DFT results

At the ωB97X-D3(BJ) level, gaseous HfCl3(OtBu)⁻ (doublet, anion of: (tert-butoxo)trichlorohafnium) shows a central atom–ligand distance d(Hf–Cl) of 2.448 Å, an interatomic distance d(Hf-O) of 1.939 Å, a smallest ∠(Cl–Hf–Cl) of 93 °, a maximum Cl–Hf–Cl valence angle of 149 °, a Cl-Hf-O bond angle (min.) of 95 ° and a widest angle at hafnium between Hf–Cl and Hf–O bonds of 146 °.
According to ωB97X-D3(BJ), the gas-phase reaction of HfCl4 with Al(N(CH3)2)3 giving Hf(N(CH3)2)Cl3 and Al(N(CH3)2)2Cl by ligand exchange has a Hf–Cl bond distance (reacting bond, first reactant) of 2.31 Å, a first-reactant Mayer bond order for the Hf–Cl bond that undergoes reaction of 1.17, a Hirshfeld partial charge on the Hf atom of the first reactant of 0.66 e, a length of the aluminum–nitrogen bond that reacts in the second reactant of 1.78 Å, a Mayer bond order of the reacting Al-N bond in the second reactant of 1.11 and an aluminum partial charge in reactant 2 (Hirshfeld scheme) of 0.58 e.
According to ωB97X-D3(BJ), the gas-phase reaction HfCl4 + SiH(NH2)3 → HfHCl3 + SiCl(NH2)3 (second reactant: a molecular model of a hydride on nitride; surface modeled: silicon nitride) has a Hf–Cl bond distance (reacting bond, first reactant) of 2.31 Å, a first-reactant Mayer bond order for the Hf–Cl bond that undergoes reaction of 1.17, a Hirshfeld partial charge on the Hf atom of the first reactant of 0.66 e, a length of the silicon–hydrogen bond that reacts in the second reactant of 1.49 Å, a Mayer bond order of the reacting Si-H bond in the second reactant of 0.95 and a silicon partial charge in reactant 2 (Hirshfeld scheme) of 0.42 e.
According to ωB97X-D3(BJ), the transition state of the gas-phase reaction HfCpCl3 + SiF(OH)(OSiH3)2 → Hf(OSiF(OSiH3)2)CpCl2 + HCl (singlet path; second reactant: a molecular model of a silanol beside a fluoride; surface modeled: silica) has a r(Hf–Cl) for the bond being broken of 2.80 Å, a Mayer bond index of the breaking Hf···Cl bond of 0.45, a r(H–O) for the bond being broken of 1.42 Å, a Mayer bond index of the breaking H···O bond of 0.18, a forming Hf–O bond length of 2.06 Å and a Mayer bond order of the forming Hf-O bond of 0.69.
According to ωB97X-D3(BJ), the gas-phase reaction HfCpCl3 + SiF(OSiH3)3 → HfCpCl2F + SiCl(OSiH3)3 (second reactant: a molecular model of a fluoride; surface modeled: silica) has a Hf–Cl bond distance (reacting bond, first reactant) of 2.35 Å, a first-reactant Mayer bond order for the Hf–Cl bond that undergoes reaction of 1.10, a Hirshfeld partial charge on the Hf atom of the first reactant of 0.56 e, a length of the silicon–fluorine bond that reacts in the second reactant of 1.58 Å, a Mayer bond order of the reacting Si-F bond in the second reactant of 1.22 and a reaction-site Si charge in the second reactant from Hirshfeld population analysis of 0.63 e.
According to ωB97X-D3(BJ), the transition state of the gas-phase silylation HfCl4 + SiH4 → Hf(SiH3)Cl3 + HCl (singlet path) has a r(Hf–Cl) for the bond being broken of 2.67 Å, a Mayer bond index of the breaking Hf···Cl bond of 0.47, a r(H–Si) for the bond being broken of 2.09 Å, a Mayer bond index of the breaking H···Si bond of 0.17, a forming Hf–Si bond length of 2.79 Å and a Mayer bond order of the forming Hf-Si bond of 0.77.
At the ωB97X-D3(BJ) level, the gas-phase reaction HfCl4 + SiH3OSiOSiH3 → Hf(SiCl(OSiH3)2)Cl3 (second reactant: a molecular model of a twofold Si, which is a silylene; surface modeled: silica) shows a Hf–Cl bond distance (reacting bond, first reactant) of 2.31 Å, a first-reactant Mayer bond order for the Hf–Cl bond that undergoes reaction of 1.17 and a Hirshfeld partial charge on the Hf atom of the first reactant of 0.66 e.
At the ωB97X-D3(BJ) level, the reactant complex (RC) for the insertion reaction HfCl4 + SiCl2 → Hf(SiCl3)Cl3 in the gas phase (2S+1 = 1) shows a r(Hf–Cl) of the scissile bond of 2.66 Å, a MBO of the Hf–Cl bond that breaks in the reaction of 0.41, a separation of the hafnium and silicon atoms between which the reaction forms a bond of 3.26 Å, a Mayer bond order of the new Hf–Si bond made by the reaction of 0.00, a separation of the silicon and chlorine atoms between which the reaction forms a bond of 2.24 Å and a Mayer bond order of the new Si–Cl bond made by the reaction of 0.85.
According to ωB97X-D3(BJ), gaseous HfCl2Br2⁻ (doublet, anion of: dibromodichlorohafnium) has a central atom–ligand distance d(Hf–Cl) of 2.408 Å, a central atom–ligand distance d(Hf–Br) of 2.563 Å, a ∠Br–Hf–Br of 139 °, an angle Br-Hf-Cl of 97 ° and a ∠Cl–Hf–Cl of 139 °.
At the ωB97X-D3(BJ) level, the reactant complex of the gas-phase reaction HfCpCl3 + HOSiH2OSiH2OH → Hf(OSiH2OSiH2OH)CpCl2 + HCl (singlet; path: proton relay through the neighboring OH; second reactant: a molecular model of a pair of neighbouring silanols; surface modeled: silica) shows a r(Hf–Cl) of the scissile bond of 2.51 Å, a MBO of the Hf–Cl bond that breaks in the reaction of 0.84, a r(H–O) of the scissile bond of 0.97 Å, a separation of the hafnium and oxygen atoms between which the reaction forms a bond of 2.38 Å, a Mayer bond order of the new Hf–O bond made by the reaction of 0.35 and a separation of the hydrogen and chlorine atoms between which the reaction forms a bond of 2.45 Å.
According to ωB97X-D3(BJ), the gas-phase HfCl4 + Al(CH3)3 ligand-exchange product complex before dissociation into Hf(CH3)Cl3 and Al(CH3)2Cl (2S+1 = 1) has a r(Hf–Cl) of the scissile bond of 2.56 Å, a MBO of the Hf–Cl bond that breaks in the reaction of 0.57, a r(Al–C) of the scissile bond of 4.26 Å, a MBO of the Al–C bond that breaks in the reaction of 0.00, a separation of the hafnium and carbon atoms between which the reaction forms a bond of 2.16 Å and a Mayer bond order of the new Hf–C bond made by the reaction of 1.17.
According to ωB97X-D3(BJ), gaseous HfCl(OEt)⁻ (doublet, anion of: chloro(ethoxo)hafnium) has an interatomic distance d(Hf-Cl) of 2.452 Å, an interatomic distance d(Hf-O) of 1.951 Å and an angle Cl-Hf-O of 179 °.